Computed values

compound  case  theory  remark  result
amorphous SiOCN with 11% H (modelled as Si40O40N18C10H14)  reaction Si-N + H2O → Si-OH + H-N of one molecule with one Si-N bond, at one 1.72 Å bond picked as typical, with the attacked Si bonded to 2 O and 2 N, and the leaving N to 3 Si at angles of 122° and 127° to the bond  rev-vdW-DF2 on r2SCAN+rVV10 geometries  barely checked against measurements; the glass is a bond-switching model; probably about 0.2 eV too low, to judge by coupled cluster on molecules; the attacked bond doesn't fully break  transition-state energy (relative to the free gas and the empty glass) 1.23 eV; activation barrier (from the molecule's lowest state beside the bond) 1.46 eV
amorphous SiO$_{2}$ with 4.1 OH/nm²  reaction [C2H2N3]* + HfCp(NMe2)3 → NMe2* + [C2H2N3]Hf(C5H5)(NMe2)2 (HfCp(NMe2)3 = (cyclopentadienyl)tris(dimethylamido)hafnium) at a full inhibitor layer of 1,2,4-triazole (bound by triazole + OH* → C2H2N3* + H2O; 3.4 per nm²), simulation cell cross-section 1.45 nm²  optB88-vdW//r2SCAN+rVV10  not checked against measurements; a higher saddle may lie on the way; an unconfirmed saddle; one patch of a glass that a learned potential made; the slab has a lower form  transition-state energy (relative to the separated reactants) -0.81 eV; activation barrier (from the adsorbed state) 0.34 eV